- amorphous phase of GeSe$_{2}$, reaction Se-Se + H2S → Se-SH + H-Se of one molecule with one Se-Se bond, at one 2.36 Å bond picked as typical, with the attacked Se bonded to 1 Ge and 1 Se, and the leaving Se to 1 Se and 1 Ge at an angle of 101° to the bond: r²SCAN+rVV10 (remark: a learned potential made the glass; other bonds change too; the highest of 2 saddles; a higher saddle may lie on the way) ΔZPE‡ relative to the separated gas molecule and glass host 0.03 eV
- amorphous GeO2, reaction Ge-O + CH3OH → Ge-OCH3 + H-O of one molecule with one Ge-O bond, at one 1.77 Å bond picked for a low transition state, with the attacked Ge bonded to 4 O, and the leaving O to 2 Ge at an angle of 124° to the bond: r²SCAN+rVV10 (remark: a learned potential made the glass) ΔZPE‡ relative to the separated gas molecule and glass host -0.05 eV, zero-point energy correction to the reaction energy (relative to the free gas and the empty glass) 0.05 eV
- OH-terminated α-cristobalite SiO$_{2}$(101), 4.9 single SiOH/nm², reaction O-H* + Cr(acac)3 → O-Cr(acac)2* + Hacac (first ligand exchange), 1.63 nm² cell: r²SCAN+rVV10 (remark: a structure isn't fully relaxed; the saddle may be that of another motion) zero-point vibrational energy (ZPVE) correction to the TS energy, relative to the separated reactants -0.02 eV
- amorphous phase of La$_{2}$Si$_{2}$O$_{7}$, reaction Si-O + H2 → Si-H + H-O of one molecule with one Si-O bond, at one 1.61 Å bond picked as typical, with the attacked Si bonded to 4 O, and the leaving O to 1 Si and 2 La at angles of 100° and 143° to the bond: r²SCAN+rVV10 (remark: a learned potential made the glass; the attacked bond doesn't fully break) ΔZPE‡ relative to the separated gas molecule and glass host 0.13 eV
- silicon-rich hydrogenated amorphous silicon nitride (SiN:H) with 13% H (modelled as Si52N56H16), reaction Si-Si + H2 → Si-H + H-Si of one molecule with one Si-Si bond, at one 2.37 Å bond picked for a low product, with the attacked Si bonded to 3 N and 1 Si, and the leaving Si to 3 N and 1 Si at angles of 98°, 98° and 117° to the bond: r²SCAN+rVV10 (remark: the glass is a bond-switching model; the highest of 2 saddles) ΔZPE‡ relative to the separated gas molecule and glass host 0.24 eV
- amorphous phase of As$_{2}$Se$_{3}$, reaction Se-Se + HCl → Se-Cl + H-Se of one molecule with one Se-Se bond, at one 2.33 Å bond picked as typical, with the attacked Se bonded to 1 Se and 1 As, and the leaving Se to 1 Se and 1 As at an angle of 108° to the bond: r²SCAN+rVV10 (remark: a learned potential made the glass; the highest of 2 saddles; a higher saddle may lie on the way) ΔZPE‡ relative to the separated gas molecule and glass host 0.03 eV
- Si$_{22}$C$_{22}$O$_{33}$H$_{66}$ model of organosilicate glass (SiCOH) with a methyl-to-silicon ratio of 1, reaction Si-O + H2S → Si-SH + H-O of one molecule with one Si-O bond, at one 1.64 Å bond picked for a low transition state, with the attacked Si bonded to 3 O and 1 C, and the leaving O to 2 Si at an angle of 127° to the bond: r²SCAN+rVV10 (remark: the glass is a bond-switching model; rough, as the saddle's unstable mode wasn't resolved) ΔZPE‡ relative to the separated gas molecule and glass host 0.10 eV
- amorphous phase of LaAlO$_{3}$, reaction Al-O + CH3OH → Al-OCH3 + H-O of one molecule with one Al-O bond, at one 1.81 Å bond picked as typical, with the attacked Al bonded to 4 O, and the leaving O to 2 Al and 2 La at angles of 94°, 97° and 158° to the bond: r²SCAN+rVV10 (remark: a learned potential made the glass; other bonds change too; rough, as the saddle's unstable mode wasn't resolved; the attacked bond doesn't fully break) ΔZPE‡ relative to the separated gas molecule and glass host 0.05 eV